Computed values

Compound & Symmetry & Functional & Formation energy per atom [eV/atom] & experiment \\
\hline
Cr5O12 & No. 148 & r2SCAN+U & -1.84 & Cr5O12 (Pbcn): formation enthalpy -2935.1 kJ/mol (298 K) \\